formula	case	method	remark	E(pre-reaction complex) − E(surface) − E(gas-phase reactant) [eV]	energy of reaction ΔE_r (reactants and products both separated) [eV]	energy of the adsorbed products relative to the separated reactants, prior to desorption [eV]	desorption energy of the gas-phase product [eV]
low-cristobalite SiO₂(101) carrying 4.9 single (Q³) SiOH groups per 100 Å²	reaction O-SiMe(NMe2)2* + NH3 → O-SiMe(NH2)(NMe2)* + HNMe2 (co-reactant's ligand exchange; following O-H* + SiMe(NMe2)3 → O-SiMe(NMe2)2* + HNMe2; the grafted Si is bonded to one O of the surface), simulation cell of area 1.63 nm²	HSE06-D3(BJ)//r²SCAN+rVV10 with a ωB97M-V cluster correction	not checked against measurements	-0.66	0.05	-0.33	0.38